DFT results

compound, space group, functional, result
La₂Si₃Zn₅, P4̄m2, r2SCAN, DOS at E_F 0.31 per eV per atom
Al₄Ga₂PdY, P4/mmm, r2SCAN, mean atomic volume 18.1 Å^3/atom
AuGaHf₆, Pm3̄, r2SCAN, average Bader volume per Hf atom 18.2 Å^3; average Bader volume per Au atom 28.0 Å^3; average Bader volume per Ga atom 23.6 Å^3
SrLaAgAu, Amm2, r2SCAN, small-sphere absorption in water over the 400–700 nm range 34 μm²/μm³; small-sphere absorption in water over the 700–1350 nm range 6.4 μm²/μm³
C₉H₂₂ClNO₆, P1̄, r2SCAN+rVV10 shifted to the HSE06 gap, zero-frequency electronic refractive index 1.60; electronic part of the relative permittivity (ε_el) 2.54; n(589 nm) 1.61; optical birefringence (λ → ∞) 0.028; refractive-index anisotropy at 589 nm 0.028; Abbe number V_d 74
NiPdSnZr, F4̄3m, r2SCAN, DOS at E_F 0.46 per eV per atom
Ba₃FO₂, Immm, r2SCAN, mean atoms-in-molecules (AIM) charge on Ba 1.30 e; mean atoms-in-molecules (AIM) charge on O -1.50 e; mean atoms-in-molecules (AIM) charge on F -0.90 e
CsN₂O₆, C2/c, r2SCAN, ΔE_f -0.61 eV per atom
NiNpO₈Sc₂, C2/m, r2SCAN+U, "m*_DOS (electrons) 0.93 m₀; effective DOS N_c (T = 300 K) 2.2e+19 cm⁻³; ΔE to next CB (same spin) 0.09 eV; energy of the opposite-spin conduction band minimum above the CBM 0.19 eV; m_h* 3.1 m₀; m*_DOS,h 3.5 m₀"
MgPt4Ge2, P42/mnm, r2SCAN, "ω_p 4.50 eV; v_F,rms 5.06 ×10⁵ m/s; λ × ρ_0 13.6 ×10⁻¹⁶ Ω m²; lowest free-carrier plasma energy 4.22 eV; maximum plasma energy ħω_p 5.00 eV; ρλ product along the best axis 12.8 ×10⁻¹⁶ Ω m²"
In₇Mg₅Sr, Imm2, r2SCAN, Mg–In nearest-neighbor distance 2.97 Å; first-neighbor distance r(In–In) 3.01 Å; first-neighbor distance r(Mg–Mg) 3.06 Å; Sr–In nearest-neighbor distance 3.46 Å
Rb2SrNpTe4, P2/m, r2SCAN+rVV10, spacing between the uppermost valence band and the next one of like spin 0.13 eV
C₁₀H₉ClO₂, P1̄, r2SCAN+rVV10 shifted to the HSE06 gap, "n(589 nm) at 27° from the b axis 1.56; refractive index (589 nm, 31° from c) 1.83; index of refraction at 589 nm along a principal axis tilted 42° from a 2.37"
Au₂Sr₂Y, P4/mbm, r2SCAN, reflectance at 450 nm 63 %; reflectance at 550 nm 60 %; reflectance at 633 nm 65 %; reflectance at 650 nm 67 %
Ge₂Pt₃, Cmcm, r2SCAN, Pt–Ge nearest-neighbor distance 2.55 Å
Hf5ZrZn6, Immm, r2SCAN, mean atoms-in-molecules (AIM) charge on Hf 1.06 e; mean atoms-in-molecules (AIM) charge on Zr 1.10 e; mean atoms-in-molecules (AIM) charge on Zn -1.07 e